Simulation summary

Calculations on Zn$_{2}$SeTe in P3m1, trigonal with LDA yield a cell volume per atom of 24.1 Å3/atom.
With PBE, we obtain for TiFe3O6 in R3 (+2% biaxial strain in the (0001) plane, other dimensions held) a mean density of states in a window of roughly ±0.2 eV centred on E$_{F}$ of 0.642 states/eV per atom, a spin polarisation in the vicinity of the Fermi level of -49.69 %, a largest local spin magnetic moment μ$_{spin}$ of 3.668 Bohr magnetons, a total energy per atom referenced to zero strain of 9.556 meV/atom and a direction-averaged in-plane stress σ$_{ip}$ (positive for tension) of 7.990 GPa.